Computed values

When (2,4-dimethylpentadienyl)(ethylcyclopentadienyl)ruthenium adsorbed on a full inhibitor layer of bis(dimethylamino)dimethylsilane (bound by SiMe2(NMe2)2 + H* → SiC4H12N* + C2H7N; 2.1 per nm²) on amorphous SiO2 film surface with an areal OH density of 4.1/nm² (1.45 nm² cell) is calculated with ωB97M-V//r2SCAN+rVV10 (remark: not checked against measurements; one patch of a glass that a learned potential made; the slab has a lower form), the adsorption energy for molecular (undissociated) adsorption, negative if favourable is -0.92 eV.